DFT results

* Mo₃VSe₇Te in #156, point defect As_Se (site 4 of 7), substituted fraction x = 1/21: r2SCAN+D3(BJ) near-Fermi-level density of states (DOS, window half-width ≈ 0.4 eV) 0.199 states/eV per atom, spin polarisation near the Fermi level 18.56 %, total magnetization of the cell 2.589 μ_B, largest local magnetic moment (spin contribution) 1.007 μ_B
* La₃Rh₂ in #148, neutral point defect Va_Rh, Rh-rich limit, 30-atom supercell: r2SCAN+SOC (remark: doubtful: it includes the strain energy of another functional's geometry) ΔEf 1.69 eV
* linzhiite (FeSi₂), (001) face, d_slab = 15.3 Å: DFT-HSE06 computed energy band gap 0.00 eV [lab value: bulk FeSi2 (β, Cmce): band gap 0.85 eV (direct, approximate)]
* La₂GaAl₄Si in #38: optB88-vdW (remark: doubtful: it includes the strain energy of another functional's geometry) energy of mixing ΔE_mix (reference states: La₂GaAl₅ and La₂GaSi₅, both in space group Amm2) -24.11 meV per atom
* HfMn₄As₂(100) in #136, d_slab = 3.5 Å: DFT-HSE06 (remark: doubtful) E_vac − EF 4.30 eV
* Ga₂Al₃As₄Sb(010) in #44, d_slab = 4.1 Å: PET-MAD-S 1.6 (machine-learned potential) surface energy γ 0.61 J/m²
* TaPd in P4/mmm, (110) surface, 5.9 Å film: DFT-HSE06 computed energy band gap 0.00 eV
* Pd₃Pb₂Se₂ in #166: r2SCAN+SOC near-Fermi-level density of states (DOS, window half-width ≈ 0.4 eV) 0.366 states/eV per atom
* LaScTi2O6 in R3: PBEsol+DMFT maximum dynamically screened moment of a d shell in the paramagnetic state 0.937 μ_B, maximum equal-time d-shell moment 1.338 μ_B
* Bi₂Se₃ in #167, point defect Sn_Bi, substituted fraction x = 1/12: DFT-PBEsol (remark: doubtful: the moment doesn't fit the electron count, so bands are partly filled on this k-mesh) computed electronic gap between occupied and empty levels 0.000 eV
* Rb₄KI₅ in #139: vdW-DF-cx electron effective mass 0.34 m_e
* corundum-type Ti₂O₃ in #167: HSEsol (remark: doubtful) computed energy band gap 0.95 eV [lab value: band gap 0.2 eV (corundum, approximate, semiconducting phase below 390 K)]